Compound, Symmetry, Case, Theory, Remark, Surface energy [J/m²]
tetragonal Sc4SiSe3(100) slab, I4/mmm, slab thickness = 8.1 Å, HSE06, doubtful: it includes the strain energy of another functional's geometry, 0.59
rhombohedral SrAu3(11-20) slab, R-3m, slab thickness = 4.7 Å, r2SCAN, -, 0.76
SrAu3Sn2, C2/m, "(100) surface, 8.3 Å film", HSE06, doubtful: it includes the strain energy of another functional's geometry, 0.54
orthorhombic Hg3SSe2(100) slab, Cmc21, slab thickness = 12.8 Å, PET-OMat-S+D3(BJ) (machine-learned potential), -, 0.27
rhombohedral Sc3HfPd4(11-20) slab, R-3m, slab thickness = 11.6 Å, HISS, doubtful: it includes the strain energy of another functional's geometry, 1.35
monoclinic NbPt4Pd2(100) slab, C2/m, slab thickness = 8.7 Å, PBEsol, -, 2.24
RbLi2BiCl6, R-3, "(11-20) surface, 9.9 Å film", HSE06, -, 0.16
NbW, Cmmm, "(010) surface, 4.5 Å film", r2SCAN, -, 2.82
BaPtNiAl5, Imm2, "(010) surface, 14.4 Å film", PBEsol, -, 1.34
EuMoO4, I41/a, "(001) surface, 5.8 Å film", r2SCAN, -, 0.58
tetragonal disilicon carbide(110) slab, I41/amd, slab thickness = 4.6 Å, non-SCC DFTB (tight binding), -, 1.89
Y6SbTe3S2, C2/m, "(010) surface, 18.5 Å film", r2SCAN, -, 0.97